With r²SCAN, we obtain for an excess Mo atom in non-crystalline SrTiO₃ (charge +4, mean over cells' lowest sites) (remark: a learned potential made the glass) an electrons lost by Mo according to Bader charge analysis of 2.27 e and a net spin moment of 2 Bohr magnetons.
Calculations on an extra Mo atom in amorphous As2Se3 (charge 0, mean over cells) with r²SCAN (remark: a learned potential made the glass; the guest binds to a flaw of the glass in some cells) yield a Mo Bader charge, initial configuration of migration of 1.12 e, a N↑ − N↓ in the initial state of migration of 0.0 Bohr magnetons, a shortest interatomic distance to Mo in the initial state of migration of 2.28 angstrom and a glass strain energy at the initial minimum of the migration path of 3.65 eV.
Calculations on a P_S-Cl_S pair in 2H-MoS₂ (2H polytype, at the measured lattice, charge 0) with r²SCAN yield a Mo Bader charge averaged over 3 atoms located 1.8 Å from the center of the defect of 1.15 e and a S Bader charge averaged over 11 atoms located 3.5 Å from the center of the defect of -0.62 e.